Cu₂Sn₂PBi₃ (space group C2) | PBEsol | E_form: 0.1 eV atom⁻¹